Task: estimate the PBEsol result for In2Ga2N3As in Cm.
Answer: average distance from In to its 2 nearest neighbors 2.172 Å and average distance from Ga to its 2 nearest neighbors 2.015 Å